First-principles data

Ca₂RhGa₂ (space group C2/m, no. 12); r2SCAN; incompressibility 57 GPa
CuAl (space group C2/m, no. 12); r2SCAN; C46 -6.9 GPa
MgAg₄Bi (space group F-43m, no. 216); r2SCAN; partial DOS of Ag 4d states at EF per eV and Ag atom 0.040; partial DOS of Bi 6s states at EF per eV and Bi atom 0.053; partial DOS of Bi 6p states at EF per eV and Bi atom 0.60
V2Pd5Pt4 (space group P2/m); r2SCAN; atomic volume 15.0 Å3/atom